Calculated properties

CuIrAl$_{10}$ (Pmmm) / DFT-LDA / density of states within about 0.4 eV of the Fermi level: 0.338 states/eV per atom
ScMnPd$_6$ (P4/mmm) / hybrid DFT (HSE06) (remark: doubtful: it includes the strain energy of another functional's geometry) / formation energy: -0.76 eV per atom